- AsSbCl₃I₃ in P3, isolated sheet, number of layers: 2: DFT-HSE06 computed band gap 3.42 eV
- ordered Na₀.₇₅Li₀.₂₅S in P6̄m2: DFT-PBEsol lowest optical phonon at the zone centre (negative if imaginary) -48.33 cm⁻¹
- Pb₃S₂Se in C2/m: DFT-HSE06 computed smallest direct gap 0.949 eV
- ordered Hg₀.₂Zn₀.₈S₀.₆Se₀.₄ in Cm, neutral mercury-on-zinc antisite defect (site 4 of 4), 30-atom supercell: PBE0 computed widest gap near the Fermi level 1.919 eV, computed gap between filled and empty levels 1.919 eV
- HfZrCN in R3m, neutral nitrogen vacancy, 28-atom supercell: DFT-PBE density of states within about 0.4 eV of the Fermi level 0.238 states/eV per atom
- Ti2SiGe in P-6m2, (010) surface, 5.2 Å film: DFT-r2SCAN density of states within about 0.2 eV of the Fermi level 0.721 states/eV per atom
- (010) Ge₂N₂O surface in Cmc2₁, film thickness 5.8 Å: DFT-PBE computed band gap 1.70 eV
- (112̄0) ordered ZnS₀.₅Se₀.₅ surface in P3m1, film thickness 7.9 Å: PBE+D3(BJ) electron affinity 3.71 eV